PBEsol on r²SCAN geometries predicts that an added Mo atom in a-Mo2C (relaxed from the largest voids, site-averaged) (remark: the same calculation in r2SCAN missed its lab check; a learned potential made the glass; other atoms move most in some hops; single hops understate the barrier to diffusion) has a minimum migration energy for one hop of 2.63 eV and a transition-state solution energy for the easiest hop, relative to bulk molybdenum of 3.44 eV.

r2SCAN meta-GGA predicts that an extra Sn atom in amorphous Ta50N32O18 (relaxed from the largest voids, mean over sites) (remark: this method missed its lab check; a learned potential made the glass; some hops end in hardly any well; single hops understate the barrier to diffusion) has a minimum migration energy for one hop of 1.82 eV and a transition-state solution energy for the easiest hop, relative to bulk tin of 3.38 eV.

RPBE on r²SCAN geometries predicts that an extra Si atom in amorphous Ti42Si8N50 (relaxed from the largest voids, mean over sites) (remark: the same calculation in r2SCAN missed its lab check; a learned potential made the glass; other atoms move most in some hops; the glass settled further at some sites; single hops understate the barrier to diffusion) has a minimum migration energy for one hop of 0.92 eV and a transition-state solution energy for the easiest hop, relative to bulk silicon of 1.52 eV.

PBEsol on r²SCAN geometries predicts that an extra Cu atom in amorphous Ni50Ta50 (relaxed from the largest voids, mean over sites) (remark: the same calculation in r2SCAN missed its lab check; a learned potential made the glass; other atoms move most in some hops; single hops understate the barrier to diffusion) has a minimum migration energy for one hop of 1.58 eV.

PBEsol on r²SCAN geometries predicts that an extra Ru atom in amorphous W39Si23N38 (relaxed from the largest voids, mean over sites) (remark: the same calculation in r2SCAN missed its lab check; a learned potential made the glass; the electronic state varies in some hops; the glass settled further at some sites; single hops understate the barrier to diffusion) has a minimum migration energy for one hop of 1.90 eV and a transition-state solution energy for the easiest hop, relative to bulk ruthenium of 1.98 eV.

PBEsol on r²SCAN geometries predicts that an added Mo atom in a-Ru46W28N26 (relaxed from the largest voids, site-averaged) (remark: the same calculation in r2SCAN missed its lab check; a learned potential made the glass; other atoms move most in some hops; some hops don't start from their lowest state; single hops understate the barrier to diffusion) has a minimum migration energy for one hop of 1.20 eV and a transition-state solution energy for the easiest hop, relative to bulk molybdenum of 1.23 eV.

PBEsol on r²SCAN geometries gives an added Mg atom in a-Ta36Si14N50 (relaxed from the largest voids, site-averaged) (remark: the same calculation in r2SCAN missed its lab check; a learned potential made the glass; some hops end in hardly any well; the glass settled further at some sites; single hops understate the barrier to diffusion) a minimum migration energy for one hop of 2.11 eV and a transition-state solution energy for the easiest hop, relative to bulk magnesium of 1.10 eV.

RPBE on r²SCAN geometries gives an extra Cu atom in amorphous Ti38B25N37 (relaxed from the largest voids, mean over sites) (remark: the same calculation in r2SCAN missed its lab check; a learned potential made the glass; the glass settled further at some sites; single hops understate the barrier to diffusion) a minimum migration energy for one hop of 0.94 eV and a transition-state solution energy for the easiest hop, relative to bulk copper of 2.01 eV.